Computed values

Compound  Symmetry  System  Functional  Remark  Result  measured
CsCuCdSe₂  Cmme, orthorhombic  -  PBEsol  -  mean clamped-ion dielectric constant 5.766; long-wavelength refractive index n∞ averaged over polarisation directions 2.401  -
wurtzite CdSe  P63mc  Fe substituting for Cd, 1 in 18  r2SCAN  doubtful: the moment doesn't fit the electron count, so bands are partly filled on this k-mesh  calculated widest band gap in the vicinity of the Fermi level 1.038 eV; calculated highest occupied to lowest unoccupied eigenvalue gap 0.000 eV  undoped CdSe (hexagonal, P63mc): band gap 1.8 eV
ordered Sn₀.₂₅Si₀.₇₅  P4̄m2, tetragonal  neutral Si monovacancy (V_Si) (site 3 of 5), 24-atom cell  HSE12  doubtful  total magnetic moment per cell 0.000 μB  -
Sc₅Fe  P1̄, triclinic  -  r2SCAN+rVV10  -  average volume per atom 21.4 Å³/atom  -
(010) Pt₇Cu₄ surface  P1̄, triclinic  9.2 Å film  HSE06  -  electronic density of states near the Fermi level (within about 0.2 eV) 0.542 states/eV per atom  -
Ba₂GeTe₂F₂  P4̄m2, tetragonal  -  CAM-B3LYP+SOC  -  calculated widest band gap in the vicinity of the Fermi level 3.090 eV; calculated highest occupied to lowest unoccupied eigenvalue gap 3.090 eV  -
Nb₂Pt₃S₆Se₄  P3m1, trigonal  Cr on the Nb site (Cr_Nb) (next to 6 S), 1 in 6  HSEsol  doubtful  total magnetic moment per cell 2.111 μB  -
Ga₅Al₂As₇  Imm2, orthorhombic  Si on the Ga site (Si_Ga) (site 3 of 3), 1 in 10  PBEsol  -  calculated widest band gap in the vicinity of the Fermi level 0.607 eV; calculated highest occupied to lowest unoccupied eigenvalue gap 0.000 eV  -